First-principles data

According to r²SCAN0, YAlB2O6 (space group C2/c) has a formation energy of -3.20 eV per atom.
At the r²SCANh level, Cu3BeO4 (space group P42/mmc) shows a maximum atomic magnetic moment μ_max of 0.67 μB, a saturation magnetisation μ_0M_s of 0.00 T and an E(lowest non-FM order) − E(FM) of -12 meV per magnetic atom.
According to r²SCAN+rVV10, the (010) surface of Cu3In3Ga2P2S6 (space group Cm) has a surface energy σ of 0.93 J m⁻².
At the DFT (r2SCAN) level, SrRh2Ge4 (space group P21/c) shows a formation energy of -0.56 eV per atom.
At the HSE06+D3 level, CsTl3In4Se6 (space group C2/m) shows a total magnetic moment per atom of 0.00 μB per atom.
According to r²SCAN+U, Ga2Cr2VO8 (space group C2/m) has a total magnetic moment per atom of 0.00 μB per atom.
At the derived from the RPA on the volume (on r²SCAN's orbitals) level, Li2HfTeO6 (space group R3) shows a ρ_RPA of 6.58 g/cc.
At the r²SCAN+U level, Li3Mn9O16 (space group C2) (element: Li) shows an average lithium binding energy of 4.05 eV, an average open-circuit voltage (OCV) for full lithium removal of 4.05 V, a volume expansion on Li insertion, relative to the empty host of 11.2 % and an energy above the convex hull of competing phases for the host emptied of all lithium of 102 meV per atom.
At the DFT (r2SCAN) level, CuAuGe (space group Pnma) shows a crystal density of 11.58 g/cc, a formation energy with respect to competing phases of 60 meV per atom, an E_coh of 3.71 eV per atom and a D(E_F) of 0.29 per eV per atom.
At the DFT (r2SCAN) level, LiCuFeNbO5 (space group C2) shows a maximum atomic magnetic moment μ_max of 3.59 μB, a saturation magnetisation μ_0M_s of 0.00 T and an E(lowest non-FM order) − E(FM) of -348 meV per magnetic atom.
According to DFT (r2SCAN), ZrNbMoN5 (space group P-1) has a calculated bandgap of 1.56 eV.
According to hybrid DFT (HSE06), Au3TaSe4 (space group P-43m) has a calculated minimum direct band gap of 1.76 eV and a calculated E_g (with SOC) of 1.29 eV.